Formula	Case	Theory	Remark	Result
amorphous SiO2 with 4.1 OH/nm²	bis(1-dimethylamino-2-propoxo)copper adsorbed, 1.45 nm² surface unit cell, gas-phase pressure of 10 Pa	transition-state theory on r2SCAN+rVV10	not checked against measurements; one patch of a glass that a learned potential made; the slab has a lower form	base-10 logarithm of the equilibrium fractional coverage of the intact adsorbate at 250 °C, without reactions 0.0
bare TiN(100)	MoO2Cl2 adsorbed on a full inhibitor layer of hexafluoroacetylacetone (enol) (bound by Hhfac → C5HO2F6* + ½ H2; 2.8 per nm²), less one molecule per cell,, 1.78 nm² cell, gas at 10 Pa	transition-state theory on rev-vdW-DF2//r2SCAN+rVV10	not checked against measurements; its electronic state is in doubt; with estimated vibrations	base-10 logarithm of the equilibrium fractional coverage of the intact adsorbate at 400 °C, without reactions 0.0
pristine W(110)	bis(tert-butylimido)bis(dimethylamido)molybdenum adsorbed on a full inhibitor layer of aniline (bound by aniline → C6H6N* + ½ H2; 2.7 per nm²), 1.48 nm² surface unit cell, gas-phase pressure of 10 Pa	transition-state theory on r2SCAN+rVV10	not checked against measurements; with estimated vibrations	base-10 logarithm of the equilibrium fractional coverage of the intact adsorbate at 250 °C, without reactions -6.3
pristine Cu(111)	RuO4 adsorbed on a full inhibitor layer of thiophene (bound by thiophene → C4H3S* + ½ H2; 4.7 per nm²), 1.48 nm² surface unit cell, gas-phase pressure of 10 Pa	transition-state theory on r2SCAN+rVV10	not checked against measurements; it binds more strongly between the inhibitors; the adsorbed precursor is ionized, so this holds only at about one per cell; with estimated vibrations	base-10 logarithm of the equilibrium fractional coverage of the intact adsorbate at 250 °C, without reactions -2.5
amorphous HfO2 with 6.7 OH per nm²	tris(cyclopentadienyl)lanthanum adsorbed on a full inhibitor layer of (dimethylamino)trimethylsilane (bound by SiMe3(NMe2) + H* → SiC3H9* + C2H7N; 2.5 per nm²), less one molecule per cell,, 1.19 nm² cell, gas at 10 Pa	transition-state theory on optB88-vdW//r2SCAN+rVV10	not checked against measurements; one patch of a glass that a learned potential made; with estimated vibrations	base-10 logarithm of the equilibrium fractional coverage of the intact adsorbate at 250 °C, without reactions -0.9
amorphous Si3N4 surface with 4.3 NH2 nm⁻² and 4.3 NH nm⁻²	bis(ethylcyclopentadienyl)ruthenium adsorbed on a full inhibitor layer of 1,2-ethanedithiol (bound by ethanedithiol + NH2* → C2H5S2* + NH3; 3.4 per nm²), less one molecule per cell,, 1.16 nm² surface unit cell, gas-phase pressure of 10 Pa	transition-state theory on rev-vdW-DF2//r2SCAN+rVV10	not checked against measurements; one patch of a glass that a learned potential made; the reference layer relaxed to a lower form; the slab has a lower form; with estimated vibrations	base-10 logarithm of the equilibrium fractional coverage of the intact adsorbate at 250 °C, without reactions -7.6
pristine Ru(0001)	HfCl4 adsorbed on a full inhibitor layer of butyl(dimethylamino)dimethylsilane (bound by SiMe2(nBu)(NMe2) → SiC8H20N* + ½ H2; 1.9 per nm²), less one molecule per cell,, 1.57 nm² surface unit cell, gas-phase pressure of 10 Pa	transition-state theory on rev-vdW-DF2//r2SCAN+rVV10	not checked against measurements; with estimated vibrations	base-10 logarithm of the equilibrium fractional coverage of the intact adsorbate at 250 °C, without reactions 0.0
amorphous Al2O3 with 7.2 OH/nm²	bis(acetylacetonato)dioxomolybdenum adsorbed on a full inhibitor layer of acetylacetone (enol) (bound by Hacac + OH* → C5H7O2* + H2O; 3.6 per nm²), less one molecule per cell,, 1.11 nm² surface unit cell, gas-phase pressure of 10 Pa	transition-state theory on r2SCAN+rVV10	not checked against measurements; crowded by its periodic images; one patch of a glass that a learned potential made; the slab has a lower form; with estimated vibrations	base-10 logarithm of the equilibrium fractional coverage of the intact adsorbate at 250 °C, without reactions -5.0